Computed values

GeSSe (P3m1) by r²SCAN+D3(BJ)-ATM → lowest optical-branch frequency at the BZ center (negative for an imaginary mode) 149.5 cm⁻¹
SSeV (P6̄m2), constrained to the MoSSe lattice by PBE+D3(BJ) → ⟨d_NN⟩ 2.416 Å, average distance from the V site to its 6 nearest neighbors 2.416 Å
CIn₂S (R3m) by SevenNet-l3i5+D3(BJ) (machine-learned potential) → elastic modulus C44 18.90 GPa
CdZn5O6 (Cm), +1% uniaxial strain along [100] by PBE → directionally averaged hole effective mass (harmonic mean) 0.297 m₀, strain energy per atom 0.368 meV atom⁻¹, uniaxial stress σ (positive in tension) 1.020 GPa
Co₃LuP₂ (P6/mmm) by PET-OMat-S (machine-learned potential) → formation energy -0.79 eV atom⁻¹
LiBSiS4 (I-4) by LDA (remark: doubtful: it includes the strain energy of another functional's geometry) → formation energy -0.85 eV atom⁻¹
FeNiC2O6 (R-3) by LDA (remark: not the ground state) → net magnetic moment μ 0.60 Bohr magnetons per atom
ordered In₀.₆₂₅Al₀.₃₇₅P (R3m), R3m configuration, 25% heteroatomic pairs by SevenNet-0 (machine-learned potential) → shear modulus (VRH average) 29.13 GPa, aggregate Young's modulus Y (VRH) 76.10 GPa, elastic modulus C11 109.6 GPa, elastic modulus C12 47.05 GPa, elastic modulus C13 41.49 GPa, elastic modulus C33 109.0 GPa